## tetragonal WMnFeGa (space group #111)
LDA results
remark: doubtful: it includes the strain energy of another functional's geometry
ΔEf: -0.10 eV per atom

## tetragonal Cs2SnCl4I2 (space group #139)
PBEsol results
elastic constant C13: 9.02 GPa
elastic constant C33: 12.01 GPa
elastic constant C44: 6.34 GPa
median photon energy of the optical transitions: 7.167 eV
polycrystalline Poisson's ratio ν (Hill average): 0.295
speed of sound (longitudinal, polycrystalline): 2.106 km s⁻¹